{"compound": "NdMg2Ag", "space_group": "Fm-3m", "method": "r²SCAN", "shear modulus G [GPa]": 20.4, "modulus of elasticity in tension [GPa]": 53.9, "transverse contraction ratio": 0.32, "mass per unit volume [g/cm3]": 5.50, "bulk modulus [GPa]": 49.6, "universal anisotropic index": 0.07}
{"compound": "BaCuAl", "space_group": "Pnma", "method": "r²SCAN", "400–700 nm absorption cross section per volume of a sphere in water in the small-particle limit [μm²/μm³]": 16, "700–1350 nm absorption cross section per volume of a sphere in water in the small-particle limit [μm²/μm³]": 4.2}
{"compound": "KBaCo2Br8", "space_group": "P-1", "method": "r2SCAN+U+rVV10", "E_form [eV atom⁻¹]": -1.2}
{"compound": "Y3Cu2Zn9", "space_group": "Immm", "method": "r²SCAN", "Y 4d orbital occupancy per atom": 2.8, "band center ε_4d − EF of occupied Y states [eV]": -2.15, "Cu 3d orbital occupancy per atom": 9.8, "band center ε_3d − EF of occupied Cu states [eV]": -3.07, "Zn 3d orbital occupancy per atom": 10, "band center ε_3d − EF of occupied Zn states [eV]": -7.46}
{"compound": "La2Pt4Ga3Bi", "space_group": "P-4m2", "method": "r²SCAN", "imaginary part of the dielectric constant due to interband transitions at 3 eV": 8.3, "imaginary part of the dielectric constant due to interband transitions at 5 eV": 8.8}
{"compound": "Sr2GaGe3", "space_group": "Cm", "method": "r²SCAN", "resistivity × MFP, worst axis [×10⁻¹⁶ Ω m²]": 35.1}
{"compound": "Ba5Dy8Zn4O21", "space_group": "I4/m", "method": "r²SCAN", "nearest-neighbour Zn–O distance [Å]": 1.97, "nearest-neighbour Dy–O distance [Å]": 2.28, "nearest-neighbour Ba–O distance [Å]": 2.65}
{"compound": "KLiLa2Br8", "space_group": "P2/m", "method": "r2SCAN+rVV10", "hull distance [meV atom⁻¹]": 110, "cohesive energy [eV atom⁻¹]": 3.96, "mass per unit volume [g/cm3]": 3.82}
{"compound": "La2Au4AlSi3", "space_group": "P-4m2", "method": "r²SCAN", "imaginary part of the dielectric constant due to interband transitions at 0.5 eV": 44, "imaginary part of the dielectric constant due to interband transitions at 0.75 eV": 25, "imaginary part of the dielectric constant due to interband transitions at 1 eV": 21, "imaginary part of the dielectric constant due to interband transitions at 1.25 eV": 14, "imaginary part of the dielectric constant due to interband transitions at 1.5 eV": 13, "imaginary part of the dielectric constant due to interband transitions at 2 eV": 18}
{"compound": "C9H18B10", "space_group": "P-1", "method": "r2SCAN+rVV10", "hole mass mh at 2 degrees from [1−1−1] [m_e]": 7.9, "hole mass mh at 16 degrees from [1−11] [m_e]": 23}
{"compound": "LiPb2BiTe4", "space_group": "P2/m", "method": "r2SCAN+rVV10", "hole mass mh at 5 degrees from [101] [m_e]": 0.37, "mh* along b [m_e]": 0.52, "hole mass mh at 5 degrees from [10−1] [m_e]": 0.75}
{"compound": "Mg2Ga9Al", "space_group": "P4/mmm", "method": "r²SCAN", "imaginary part of the dielectric constant due to interband transitions at 0.5 eV": 194, "imaginary part of the dielectric constant due to interband transitions at 0.75 eV": 149, "imaginary part of the dielectric constant due to interband transitions at 1 eV": 119, "imaginary part of the dielectric constant due to interband transitions at 1.25 eV": 67, "imaginary part of the dielectric constant due to interband transitions at 1.5 eV": 40, "imaginary part of the dielectric constant due to interband transitions at 2 eV": 18}
{"compound": "Sr2Ru2As2N", "space_group": "C2/m", "method": "r²SCAN", "nearest-neighbour Ru–N distance [Å]": 1.88, "nearest-neighbour Ru–As distance [Å]": 2.44, "nearest-neighbour Sr–N distance [Å]": 2.76}
{"compound": "LaYCrN4", "space_group": "P21/m", "method": "r2SCAN shifted to the HSE06 gap", "index of refraction along b at a wavelength of 589 nm": 2.82, "589 nm index of refraction with vibration direction approximately normal to (100)": 2.93, "n at 589 nm along the indicatrix axis 7° from the crystallographic c axis": 2.98}
{"compound": "KNO2", "space_group": "P21/c", "method": "r²SCAN", "E_form [eV atom⁻¹]": -1.0, "experiment": "KNO2 (phase not stated): formation enthalpy = -88.5 kcal/mol (298 K)"}
{"compound": "K2ZrF6", "space_group": "C2/c", "method": "HSE", "calculated E_gap [eV]": 8.0}
{"compound": "Rb3AgF4", "space_group": "Pmn21", "method": "r²SCAN", "me* [m_e]": 0.59}
{"compound": "URuGa5", "space_group": "P4/mmm", "method": "r²SCAN", "principal EFG component Vzz at the Ru site [×10²¹ V/m²]": -2.92, "electric field gradient asymmetry η at the ruthenium nucleus": 0.00, "size of the Ru NMR quadrupolar coupling CQ [MHz]": 32.4, "highest-frequency Ru NQR line [MHz]": 9.73}
{"compound": "CsAg2TcBr8", "space_group": "P-1", "method": "r2SCAN+rVV10", "cell volume per atom [Å³ per atom]": 31}
{"compound": "Hf4InAlN2", "space_group": "P-6m2", "method": "r²SCAN", "CIELAB lightness": 75, "color coordinate a*": 2, "b*": -6, "C* value in CIELAB color space": 7}
{"compound": "Sc4InSnN", "space_group": "Cmcm", "method": "r²SCAN", "Re(ε) at 633 nm": 1.9, "absorptive part ε2 of the complex permittivity for 633 nm light": 15}
{"compound": "Li2FeScO4", "space_group": "Imma", "method": "r2SCAN+U", "E_form [eV atom⁻¹]": -2.6}
{"compound": "Zr2Ni", "space_group": "Pnma", "method": "r²SCAN", "free-carrier plasma energy without interband screening [eV]": 2.46, "minimum Drude plasma frequency over polarization directions [eV]": 2.28, "position of the lowest plasmon resonance [eV]": 15.11, "absorptance averaged over the solar spectrum in the opaque limit [%]": 44, "daylight transmittance of a 10 nm film [%]": 23, "spectral extent of optical hyperbolicity [eV]": 0.00}
{"compound": "CaRhGa2", "space_group": "Cmcm", "method": "r²SCAN", "principal EFG component Vzz at the Ga site [×10²¹ V/m²]": 7.61, "electric field gradient asymmetry η at the gallium nucleus": 0.01, "size of the Ga NMR quadrupolar coupling CQ [MHz]": 31.5, "highest-frequency Ga NQR line [MHz]": 15.7}